compound & space group & system & theory & remark & result & experimental value \\
\hline
full-Heusler Co$_{2}$FeAl & - & Pt$_{\mathrm{Co}}$ defect, 1 out of 16 & BEEF-vdW & doubtful: it includes the strain energy of another functional's geometry & substitution energy E$_{sub}$ -0.4 eV & - \\
Nb$_{2}$VGa$_{3}$F$_{18}$ & P$\bar{1}$ & - & r2SCAN & doubtful & m$_{e}$* 4.41 m₀ & - \\
MnFeSi & P3m1 & Mn$_{\mathrm{Fe}}^{0}$ defect (next to 2 Mn and 6 Si), periodic cell with 36 atoms & LDA & not the ground state; doubtful: the moment doesn't fit the electron count, so bands are partly filled on this k-mesh & total spin magnetic moment of the cell 14.22 Bohr magnetons; largest single-site spin moment (m$_{max}$) 2.125 Bohr magnetons & - \\
Ta5Si3 & Fmmm & Fe substituting for Si (10-fold site), 1 in 12 & PBEsol & - & electronic DOS in a window of about ±0.4 eV centered on the Fermi energy 0.420 states/eV per atom; spin polarization P close to the Fermi level -10.46 %; total spin magnetic moment of the cell 2.044 Bohr magnetons; largest single-site spin moment (m$_{max}$) 1.631 Bohr magnetons & - \\
Zr$_{2}$GaN & R$\bar{3}$m & - & LDA & - & electronic DOS in a window of about ±0.4 eV centered on the Fermi energy 0.388 states/eV per atom & - \\
Co$_{3}$Si & Cmcm & - & HISS & - & calculated E$_{gap}$ 0.0 eV & Co3Si (phase not stated): band gap 0 eV (metallic, no gap) \\
BSe & - & C$_{\mathrm{B}}$ defect in a sheet, 1 out of 32 & PBEsol & - & electron work function 3.5 eV & - \\
Pt$_{3}$Cu$_{2}$Al$_{10}$ & I4/mmm & V$_{\mathrm{Al}}^{0}$ defect (next to 4 Cu), periodic cell with 30 atoms & PBEsol & - & electronic DOS in a window of about ±0.4 eV centered on the Fermi energy 0.389 states/eV per atom & - \\
Li3TaSSe3 & R3m & neutral F interstitial, 32-atom cell & WC & doubtful: the run may have ended in a false, metastable or unconverged electronic or spin state & total spin magnetic moment of the cell 0.000 Bohr magnetons; largest single-site spin moment (m$_{max}$) 0.000 Bohr magnetons & - \\
La$_{2}$Zr$_{2}$O$_{5}$Te$_{2}$ & I4/mmm & - & PBEsol & - & hole effective mass m$_{h}$* harmonically averaged over directions 0.429 m₀; arithmetic mean of the Voigt and Reuss shear moduli 43.68 GPa; E$_{VRH}$ 110.6 GPa; elastic stiffness c11 189.7 GPa; elastic stiffness c12 59.68 GPa & - \\
IrAg$_{2}$NiAl$_{4}$ & Fmm2 & - & HSE06 & - & electronic DOS in a window of about ±0.4 eV centered on the Fermi energy 0.204 states/eV per atom & - \\
V$_{3}$Ir & Fm$\bar{3}$m & Vac$_{\mathrm{V}}^{0}$ defect (next to 8 V), periodic cell with 32 atoms & PBEsol & - & electronic DOS in a window of about ±0.4 eV centered on the Fermi energy 0.785 states/eV per atom & - \\
Ba3Ag8 & Immm & Pd substituting for Ag (site 3 of 4), 6.25% Pd & r2SCAN+SOC & - & electronic DOS in a window of about ±0.4 eV centered on the Fermi energy 0.352 states/eV per atom & - \\
Ag$_{2}$ZnF$_{5}$ & Cmcm & - & PBEsol & - & bulk modulus B$_{0}$ 47 GPa & - \\
BaRhPtIn$_{2}$ & P4/nmm & (100) surface, 4.6 Å thick & r2SCAN+SOC & - & electron work function 3.3 eV & - \\
Ag$_2$BeSiTe$_4$ & #82 & Au$_{Ag}$ (site 1 of 2), 1 in every 16 substituted & SCAN+rVV10 & doubtful: it includes the strain energy of another functional's geometry & substitution energy E$_{sub}$ 0.1 eV & - \\
AuCuSn$_{3}$ & P$\bar{1}$ & - & PBEsol & - & lattice parameter a 3.983 Å; lattice parameter b 7.163 Å; lattice constant c 7.691 Å; ρ 9.706 g/cm3; mean nearest-neighbor separation 2.738 Å; minimum distance between any two atoms 2.568 Å & - \\
PtCoGe & P3m1 & (11-20) surface, 8.1 Å film & LDA & - & electron work function 5.0 eV & - \\
Cu$_{2}$Ga$_{2}$SeTe$_{3}$ & C2 & V$_{\mathrm{Se}}^{0}$ defect, periodic cell with 32 atoms & DD-RSH-CAM & - & calculated maximum gap around the Fermi energy 1.089 eV; calculated occupied-unoccupied gap 1.089 eV & - \\
Y$_{2}$GeSb & Cmcm & (001) surface, 4.1 Å thick & PBEsol & - & valence band maximum below the vacuum level 3.5 eV & - \\
In$_{2}$HfCl$_{2}$Br$_{4}$ & C2/m & (001) surface, 17.9 Å thick & HSE06 & - & valence band maximum below the vacuum level 7.0 eV & - \\
ZrTiAs2 & P63mc & - & LDA & - & electronic DOS in a window of about ±0.2 eV centered on the Fermi energy 0.409 states/eV per atom & - \\
2H-WTe$_{2}$ & - & - & rev-vdW-DF2 & - & cell volume per atom 25 Å^3/atom & - \\
Zr$_{3}$VS$_{8}$ & R$\bar{3}$m & sheet, 1-layer-thick film & r2SCAN+D3(BJ) & - & mean nearest-neighbor separation 2.476 Å; geometric thickness (center to center of the outermost atoms) 2.953 Å; lattice parameter a 7.184 Å & - \\
SrOs2O6 & P-31m & (10-11) surface, 6.8 Å film & r2SCAN & - & mean nearest-neighbor separation 1.917 Å; distance between the top and bottom atomic planes of the slab 5.441 Å; minimum distance between any two atoms 1.769 Å & - \\
Ti2NbSn & Ama2 & (110) surface, 6.4 Å film & PBEsol & - & calculated E$_{gap}$ 0.0 eV & - \\
tetragonal GeS$_{2}$ & I$\bar{4}$2d & - & HSE06 & - & calculated maximum gap around the Fermi energy 3.569 eV; calculated occupied-unoccupied gap 3.569 eV & GeS2 (amorphous, glass): optical gap 3.2 eV (approximate) \\
La$_{2}$NiAl$_{4}$Ge$_{2}$ & I4/mmm & (101) surface, 16.6 Å thick & r2SCAN & - & surface energy γ 1.1 J/m2 & - \\
Fr$_{2}$AsCl$_{5}$ & I4mm & V$_{\mathrm{Cl}}^{0}$ defect (site 2 of 2), supercell size: 32 atoms, reference: pure elements & r2SCAN+rVV10 & doubtful: it includes the strain energy of another functional's geometry & ΔE$_{f}$ 2.8 eV & - \\
RuFe$_{2}$Al$_{3}$ & P4/mmm & (110) surface, 8.2 Å thick & HSE06 & doubtful & electron work function 4.6 eV & - \\
Ba2C2Br & C2/c & - & MACE-MPA-0 (machine-learned potential) & - & formation energy -0.8 eV atom⁻¹ & - \\
Cd$_{7}$ZnSeTe$_{7}$ & Cm & P$_{\mathrm{Te}}$ defect (site 3 of 7), 1 out of 21 & r2SCAN+D3(BJ) & doubtful: it includes the strain energy of another functional's geometry & substitution energy E$_{sub}$ 1.6 eV & - \\